{"formula": "Co2Si2Zr", "sg": "I4/mmm", "case": "+3% uniaxial strain along [001], other dimensions held", "xc": "DFT (r2SCAN)", "density of states within about 0.2 eV of the Fermi energy [states/eV per atom]": 0.430}
{"formula": "NTa", "sg": "P6_3/mmc", "xc": "SCAN", "density of states within about 0.2 eV of the Fermi energy [states/eV per atom]": 0.217}